r2SCAN predicts that WC in P-6m2 (WC-type structure, in shear on (0001) along [2-1-10], other stresses relaxed) has a minimum eigenvalue of the acoustic tensor at 14% shear strain of 143.5 GPa.

r2SCAN+rVV10 gives C in P63/mmc (graphitic structure, in shear on (10-10) along [-12-10], other stresses relaxed) (remark: past the first instability in r2SCAN+rVV10) a minimum eigenvalue of the acoustic tensor at 1.4% shear strain of -2.0 GPa, a minimum eigenvalue of the acoustic tensor at 3.5% shear strain of -11.8 GPa, a minimum eigenvalue of the acoustic tensor at 7% shear strain of -28.2 GPa, a minimum eigenvalue of the acoustic tensor at 14% shear strain of -59.8 GPa, a minimum eigenvalue of the acoustic tensor at 21% shear strain of -87.8 GPa and a minimum eigenvalue of the acoustic tensor at 28% shear strain of -105.0 GPa.

r2SCAN gives cubic RuSi in Pm-3m (shear plane (112), shear direction [-1-11], remaining stresses zero) a minimum eigenvalue of the acoustic tensor at 10.5% shear strain of 70.0 GPa and a minimum eigenvalue of the acoustic tensor at 14% shear strain of 54.7 GPa.

r2SCAN predicts that ZrO2 in Pca21 (polar orthorhombic structure, axes b < c < a, in shear on (001) along [100], other stresses relaxed) has a minimum eigenvalue of the acoustic tensor at 6.1% shear strain of 32.1 GPa.

r2SCAN+rVV10 gives trigonal HfS2 in P-3m1 (1T phase, [0001] uniaxial tensile loading, remaining stresses relaxed to zero) a stiffness of the softest long-wavelength acoustic mode at a tensile strain of 8.8% of 1.4 GPa.

r2SCAN+rVV10 predicts that Sb2Te3 in R-3m (tetradymite structure, in tension along [0001], other stresses relaxed) has a stiffness of the softest long-wavelength acoustic mode at a tensile strain of 8.8% of 2.2 GPa.

r2SCAN gives TaAl3 in I4/mmm (D022 structure, under a constant hydrostatic tension of 2 GPa, in tension along [001], other stresses relaxed, stress and strain counted from the hydrostatic state) (remark: past the first instability in r2SCAN) a stiffness of the softest long-wavelength acoustic mode at a tensile strain of 15% of 35.0 GPa, a stiffness of the softest long-wavelength acoustic mode at a tensile strain of 17.5% of 25.4 GPa and a stiffness of the softest long-wavelength acoustic mode at a tensile strain of 20% of 5.2 GPa.

r2SCAN gives cubic Al2Pt in Fm-3m (cubic fluorite phase, isotropic in-plane tensile strain in (111), stress-free along the normal) (remark: past the first instability in r2SCAN) a stiffness of the softest long-wavelength acoustic mode at 8% biaxial strain of 5.7 GPa, a stiffness of the softest long-wavelength acoustic mode at 10% biaxial strain of -4.4 GPa and a stiffness of the softest long-wavelength acoustic mode at 16% biaxial strain of -17.4 GPa.

r2SCAN predicts that hexagonal Be in P63/mmc (shear plane (0001), shear direction [1-100], remaining stresses zero) has a minimum eigenvalue of the acoustic tensor at 12.2% shear strain of 45.3 GPa.

r2SCAN predicts that cubic CZr in Fm-3m (shear plane (110), shear direction [1-10], remaining stresses zero) has a minimum eigenvalue of the acoustic tensor at 7% shear strain of 145.4 GPa and a minimum eigenvalue of the acoustic tensor at 10.5% shear strain of 126.7 GPa.

r2SCAN predicts that cubic AlCo in Pm-3m (compression ∥ [100], all other σ_ij = 0) (remark: run without spin, though a magnetic state lies lower at the highest stress; past the first instability in r2SCAN) has a smallest eigenvalue ρv² of the acoustic tensor under 8% compressive strain of -9.7 GPa, a smallest eigenvalue ρv² of the acoustic tensor under 12% compressive strain of -66.6 GPa, a smallest eigenvalue ρv² of the acoustic tensor under 20% compressive strain of -116.2 GPa and a smallest eigenvalue ρv² of the acoustic tensor under 30% compressive strain of -130.1 GPa.

r2SCAN predicts that cubic Ru in Fm-3m (under uniaxial tension along [210], all other stress components relaxed) has a stiffness of the softest long-wavelength acoustic mode at a tensile strain of 5% of 119.8 GPa.